compound, space group, case, method, shortest O-Co distance [Å]
Co, Fm-3m, "F-O pair (F off-centre on a vacant Co site and interstitial O), 108-site supercell, 2.43 Å apart, sharing no host neighbours, F beside 4 Co, O beside 5 Co", r2SCAN, 1.91